DFT results

4H-SiC, vacancy-F pair (V_Si–Fᵢ), 4H polytype, charge -1, Cs symmetry by r2SCAN (remark: the ground state's spin is unsure) → d(F–C) at the defect 1.442 Å, net integrated spin magnetization 2 Bohr magnetons
am-Al₂O₃ with a surface F concentration of 7.2 at./nm², F atom (bonded to C, and to Al of the surface) of intact adsorbed hexafluorobutadiene, coverage 0.90 per nm² by r²SCAN+rVV10 (remark: one small patch, and a learned potential made the glass; the surface is metastable, as it has a lower form) → F–C bond length 1.41 Å, F–Al bond length to the surface 2.03 Å, perpendicular height above the outermost heavy atom of the adsorbate-free substrate 0.1 Å
(0001) face of GaN with three quarters of its outermost gallium atoms bound to NH₂ and the remainder to NH₃, F atom (in C5HF6O2, which has no bond to the surface; bonded to C; one of 6 alike) of reacted hexafluoroacetylacetone (enol) (split into C5HF6O2 (with no bond to the surface) and H (on N)), coverage 0.95 per nm² by r²SCAN+rVV10 (remark: the slab has an unscreened polarization field; other products may be lower) → F–C bond length 1.34 Å, perpendicular height above the outermost heavy atom of the adsorbate-free substrate 4.5 Å